DFT results

When the (1 1 -1) surface plane of Zn2Sn2As3P (No. 5) is calculated with r2SCAN+rVV10, the γ_surf is 0.83 J m-2.